{"compound": "Ni4Sb", "space_group": "I4/m", "method": "r2SCAN", "calculated band gap [eV]": 0.00}
{"compound": "In2CrTe4", "space_group": "P-3m1", "method": "r2SCAN+rVV10", "nearest neighbours (In–Te) [Å]": 2.77, "nearest neighbours (Cr–Te) [Å]": 2.84}
{"compound": "Chevrel-phase Mo6TlSe8", "method": "r2SCAN", "unscreened plasma energy of free electrons [eV]": 1.31, "least unscreened plasma energy over polarisations [eV]": 1.24, "lowest plasmon [eV]": 20.59, "sunlight absorbed by an opaque piece [%]": 63, "daylight through a 10 nm film [%]": 33, "width of hyperbolic range [eV]": 0.00}
{"compound": "LaCO3F", "space_group": "P-62m, hexagonal", "method": "r2SCAN", "distance to the next valence band [eV]": 0.00}